Computed values

* Al1 Ge1 La2 Pt6 (C2/m): r2SCAN reflectivity for light of wavelength 450 nm 54 %, reflectivity for light of wavelength 550 nm 56 %, reflectivity for light of wavelength 633 nm 57 %, reflectivity for light of wavelength 650 nm 57 %
* La2PdZn4Al3 (P-4m2): r2SCAN lanthanum 5d density of states at the Fermi energy per eV per lanthanum atom 0.85, lanthanum 4f density of states at the Fermi energy per eV per lanthanum atom 0.081, palladium 4d density of states at the Fermi energy per eV per palladium atom 0.21, zinc 3d density of states at the Fermi energy per eV per zinc atom 0.013, aluminum 3p density of states at the Fermi energy per eV per aluminum atom 0.37
* Ag1 Gd3 Ge1 S7 (P6_3): r2SCAN E_form -1.6 eV atom⁻¹
* Al3 Ni2 Ti1 (P4/mmm): r2SCAN plasma energy 4.33 eV, RMS Fermi velocity 4.49 ×10⁵ m/s, ρ·λ 12.5 ×10⁻¹⁶ Ω m², plasma frequency along the direction where it is lowest 3.98 eV, largest principal value of ωp 4.50 eV, ρλ product along the best axis 11.0 ×10⁻¹⁶ Ω m²
* Ag1 Ba1 Te3 Y1 (C2/m): r2SCAN+rVV10 shifted to the HSE06 gap refractive index extrapolated to infinite wavelength 2.80, ε∞ 7.86, index of refraction at 589 nm 3.24, birefringence in the long-wavelength limit 0.059, birefringence at a wavelength of 589 nm 0.086, threshold energy for direct absorption of 1 per micrometer 1.81 eV
* S2 Se4 Ta1 W2 (R3m): HSE06 theoretical bandgap 0.0 eV
* Hf1 La2 O5 (Pnma): r2SCAN VB1–VB2 splitting 0.00 eV
* Al2 Au1 Ca1 (Cmcm): r2SCAN Fermi-level density of states g(EF) in the presence of SOC 0.31 per eV per atom
* C4H10CoKN2O7 (P2/c): r2SCAN+U+rVV10 effective mass of electrons along the crystallographic b axis 46 mₑ
* Ca3Zn3Al (C2/m): r2SCAN DOS at EF 0.55 per eV per atom
* Zn2(TeO3)Cl2 (Pccn): r2SCAN+rVV10 mean net atomic charge of Zn from Bader analysis 1.32 e, mean net atomic charge of Te from Bader analysis 2.36 e, mean net atomic charge of Cl from Bader analysis -0.65 e, mean net atomic charge of O from Bader analysis -1.23 e
* double perovskite Nd2MgTiO6: r2SCAN shifted to the HSE06 gap index of refraction at 589 nm for light polarized 22° from the c-axis 2.11, b-axis refractive index at 589 nm 2.14, principal refractive index at 589 nm (13° from a) 2.15